Task: estimate the DFT-r2SCAN result for TaSiSb (space group P4/nmm).
Answer: area-weighted mean surface energy from the Wulff construction 1.29 J m⁻², fractional area of the dominant set of symmetry-equivalent faces on the Wulff polyhedron 32 %, Wulff shape flatness 1.8, elongation of the equilibrium crystal shape 1, sphericity of the equilibrium crystal shape 0.90 and formation energy of a 5 nm nanoparticle -0.124 eV/atom

Q: What does r2SCAN+rVV10 give for Be1 S6 Si2 Sr1 (space group I4/mcm, #140)?
A: The area-weighted mean surface energy from the Wulff construction is 0.42 J m⁻², the fractional area of the dominant set of symmetry-equivalent faces on the Wulff polyhedron is 66 %, the Wulff shape flatness is 1, the elongation of the equilibrium crystal shape is 2.54, the sphericity of the equilibrium crystal shape is 0.80 and the formation energy of a 5 nm nanoparticle is -1.140 eV/atom.

Task: estimate the DFT-r2SCAN result for Cs2 Hf2 O5 (space group C2/m, #12).
Answer: area-weighted mean surface energy from the Wulff construction 0.50 J m⁻², fractional area of the dominant set of symmetry-equivalent faces on the Wulff polyhedron 45 %, Wulff shape flatness 1.6, elongation of the equilibrium crystal shape 1.39, sphericity of the equilibrium crystal shape 0.82 and formation energy of a 5 nm nanoparticle -2.934 eV/atom

Q: What does DFT-r2SCAN give for Ge4 Ir1 Pt3 Ti4 (space group P-43m, #215)?
A: The area-weighted mean surface energy from the Wulff construction is 1.85 J m⁻², the fractional area of the dominant set of symmetry-equivalent faces on the Wulff polyhedron is 57 %, the Wulff shape flatness is 1, the elongation of the equilibrium crystal shape is 1, the sphericity of the equilibrium crystal shape is 0.95 and the formation energy of a 5 nm nanoparticle is -0.662 eV/atom.

Q: What does r2SCAN+U+rVV10 give for spinel Li2MoO4?
A: The area-weighted mean surface energy from the Wulff construction is 0.70 J m⁻², the Wulff shape flatness is 1, the elongation of the equilibrium crystal shape is 1, the sphericity of the equilibrium crystal shape is 0.94 and the formation energy of a 5 nm nanoparticle is -2.156 eV/atom.

Task: estimate the r2SCAN+rVV10 result for Ba7B30 (space group P4/mmm).
Answer: area-weighted mean surface energy from the Wulff construction 0.81 J m⁻², fractional area of the dominant set of symmetry-equivalent faces on the Wulff polyhedron 72 %, Wulff shape flatness 4.93, elongation of the equilibrium crystal shape 1, sphericity of the equilibrium crystal shape 0.62 and formation energy of a 5 nm nanoparticle -0.323 eV/atom

Task: estimate the r2SCAN+rVV10 result for In5 Se7 (space group R-3, #148).
Answer: area-weighted mean surface energy from the Wulff construction 0.28 J m⁻², fractional area of the dominant set of symmetry-equivalent faces on the Wulff polyhedron 51 %, Wulff shape flatness 3.24, elongation of the equilibrium crystal shape 1 and formation energy of a 5 nm nanoparticle -0.574 eV/atom

Q: What does DFT-r2SCAN give for KYZrO4 (space group P-421m)?
A: The area-weighted mean surface energy from the Wulff construction is 0.60 J m⁻², the fractional area of the dominant set of symmetry-equivalent faces on the Wulff polyhedron is 63 %, the Wulff shape flatness is 3.27, the elongation of the equilibrium crystal shape is 1, the sphericity of the equilibrium crystal shape is 0.73 and the formation energy of a 5 nm nanoparticle is -3.250 eV/atom.

Task: estimate the DFT-r2SCAN result for O3 Sb1 Sc1 (space group Pnma, #62).
Answer: area-weighted mean surface energy from the Wulff construction 0.44 J m⁻², fractional area of the dominant set of symmetry-equivalent faces on the Wulff polyhedron 52 %, Wulff shape flatness 2.37, elongation of the equilibrium crystal shape 1.14, sphericity of the equilibrium crystal shape 0.79 and formation energy of a 5 nm nanoparticle -2.424 eV/atom

Q: What does DFT-r2SCAN give for CsCl-type ZrRu?
A: The area-weighted mean surface energy from the Wulff construction is 2.35 J m⁻², the fractional area of the dominant set of symmetry-equivalent faces on the Wulff polyhedron is 45 %, the Wulff shape flatness is 1, the elongation of the equilibrium crystal shape is 1, the sphericity of the equilibrium crystal shape is 0.97 and the formation energy of a 5 nm nanoparticle is -0.406 eV/atom.

Task: estimate the r2SCAN+rVV10 result for Ge1 O6 Ta2 (space group C2/c, #15).
Answer: area-weighted mean surface energy from the Wulff construction 0.70 J m⁻², fractional area of the dominant set of symmetry-equivalent faces on the Wulff polyhedron 50 %, Wulff shape flatness 2.04, elongation of the equilibrium crystal shape 1, sphericity of the equilibrium crystal shape 0.81 and formation energy of a 5 nm nanoparticle -2.632 eV/atom

Q: What does DFT-r2SCAN give for tetragonal CaWO4?
A: The area-weighted mean surface energy from the Wulff construction is 0.67 J m⁻², the fractional area of the dominant set of symmetry-equivalent faces on the Wulff polyhedron is 39 %, the Wulff shape flatness is 1.17, the elongation of the equilibrium crystal shape is 1, the sphericity of the equilibrium crystal shape is 0.94 and the formation energy of a 5 nm nanoparticle is -2.806 eV/atom.

Task: estimate the DFT-r2SCAN result for Fe4 Ni5 S4 (space group I4/m, #87).
Answer: area-weighted mean surface energy from the Wulff construction 0.68 J m⁻², fractional area of the dominant set of symmetry-equivalent faces on the Wulff polyhedron 56 %, Wulff shape flatness 1, elongation of the equilibrium crystal shape 1.6 and formation energy of a 5 nm nanoparticle -0.174 eV/atom

Q: What does r2SCAN+U give for La2 O6 W1 (space group P212121, #19)?
A: The area-weighted mean surface energy from the Wulff construction is 0.86 J m⁻², the fractional area of the dominant set of symmetry-equivalent faces on the Wulff polyhedron is 31 %, the Wulff shape flatness is 1.08, the elongation of the equilibrium crystal shape is 1, the sphericity of the equilibrium crystal shape is 0.93 and the formation energy of a 5 nm nanoparticle is -3.169 eV/atom.

Q: What does r2SCAN+rVV10 give for Ba1 Hf3 Sb4 (space group Fmmm, #69)?
A: The area-weighted mean surface energy from the Wulff construction is 0.65 J m⁻², the fractional area of the dominant set of symmetry-equivalent faces on the Wulff polyhedron is 61 %, the Wulff shape flatness is 3.01, the elongation of the equilibrium crystal shape is 1.02, the sphericity of the equilibrium crystal shape is 0.75 and the formation energy of a 5 nm nanoparticle is -0.593 eV/atom.

Task: estimate the r2SCAN+U result for Fe5 Na3 O9 (space group C2/c, #15).
Answer: area-weighted mean surface energy from the Wulff construction 0.95 J m⁻², fractional area of the dominant set of symmetry-equivalent faces on the Wulff polyhedron 29 %, Wulff shape flatness 1.46, elongation of the equilibrium crystal shape 1.19, sphericity of the equilibrium crystal shape 0.89 and formation energy of a 5 nm nanoparticle -1.659 eV/atom